Simulation summary

Q: What does Stillinger-Weber (force field) give for trigonal HgZn5Se5Te in No. 156?
A: The volume per atom is 24.6 A^3/atom.

Q: What does r²SCAN+D4 give for hexagonal silicon carbide in No. 194?
A: The D(E) averaged from about 0.2 eV below to about 0.2 eV above EF is 0.074 states/eV per atom.

Task: estimate the SevenNet-l3i5 (machine-learned potential) result for tetragonal TiZr2SiO8 in No. 119 (remark: without LO-TO splitting).
Answer: maximum zone-center phonon frequency (no LO-TO splitting) 914 cm^-1

Task: estimate the GGA-PBEsol result for Bi2PbSnO6 in Pmm2.
Answer: volume per atom 16.7 A^3/atom

Task: estimate the MACE-MPA-0 (machine-learned potential) result for hexagonal Bi2Rb3K3 in No. 187.
Answer: volume per atom 49.8 A^3/atom

Q: What does GGA-PBE give for rhombohedral CSi5N8 in No. 166?
A: The crystallographic density Dx is 3.862 g/cm³, the average nearest-neighbour interatomic distance is 1.796 Å, the a is 5.454 Å, the c lattice constant is 13.25 Å and the mean distance d_avg of the 6 nearest atoms from the C site is 1.828 Å.

Task: estimate the PET-OMat-S (machine-learned potential) result for hexagonal MoTiSi in No. 189.
Answer: formation energy -0.60 eV per atom

Q: What does GGA-PBEsol give for hexagonal cesium platinide in No. 194 (remark: doubtful)?
A: The volume per atom is 35.5 A^3/atom.